| Crystal | Space group | Functional | Calculated absorption threshold measured from the band-gap energy [eV] | Direct absorption onset at α = 10 μm⁻¹ [eV] | 589 nm absorption coefficient due to k-conserving transitions [per μm] | Ideal solar cell efficiency for a 0.5 μm thick absorber with direct absorption only [%] |
|---|---|---|---|---|---|---|
| LiBa₂Ge₃ | Fddd, orthorhombic | r2SCAN shifted to the HSE06 gap | 0.04 | 0.78 | 33 | 2.6 |
| Li3YSc2Se6 | C2/m | r2SCAN shifted to the HSE06 gap | 0.87 | 3.17 | 0.00 | 2.9 |
| AgC3O5N5 | P21/c | r2SCAN shifted to the HSE06 gap | 0.09 | 3.56 | 0.00 | 6.5 |
| Ba₅Ga₆H₂ | P3̄c1, trigonal | r2SCAN shifted to the HSE06 gap | 0.42 | 1.26 | 49 | 18.4 |